Calculated properties

[r2SCAN+U] rhombohedral AlCdO2 (R-3m): E_f = -2.2 eV/atom
[r²SCAN] monoclinic C6Mo2Sb2Ti7 (C2/m): E_f = -0.7 eV/atom
[r²SCAN] Hf6ON2 (P-31m): E_f = -1.5 eV/atom
[r²SCAN] La7Ti8Sb8O45(BO3) (P3): E_f = -2.7 eV/atom